First-principles data

## wurtzite ZnO, Ag(Zn)-Li(Zn), charge 0, spin 1, about Cs symmetry, nucleus: Zn with 4 O at 1.92 to 2.01 Å, 3.34 Å from the atom with the most spin, mean of 2 alike
DD-PBE0 on HSE06 geometries results
remark: the isotropic part lacks core polarization
isotropic hyperfine coupling constant of ⁶⁷Zn: -4.86 MHz
Zn-67 anisotropic HFCC A_dip (A∥ = A_iso + 2A_dip): -0.59 MHz